Simulation summary

Calculations on ordered Mg0.25Cd0.75Te (Amm2) with DFT-r2SCAN yield a theoretical bandgap energy of 1.52 eV.